amorphous InGaZnO4 (cooled at 270 K/ps), O atom (neighbours Ga at 1.84 Å (which has 4 O), Ga at 1.86 Å (4 O), Zn at 2.06 Å (4 O); 3.56 Å from the defect) at an O vacancy holding one H (charge -1; as H on metal; the missing O was bonded to 2 In, 1 Ga and 1 Zn; nearest metals Ga at 1.8 Å, Zn at 1.9 Å, In at 2.3 Å, In at 3.5 Å and In at 3.6 Å); LAK ΔSCF on r²SCAN geometries (remark: not checked against measurements; a learned potential made the glass; metals trap two of the electrons, and in HSE06 such forms are almost never as stable as charge +1; includes a lasting rearrangement of the glass; without the cell's charged background, about 0.2 eV higher per unit of positive charge); O 1s chemical shift in binding energy, referenced to the average of all O sites in the defect-free film -0.08 eV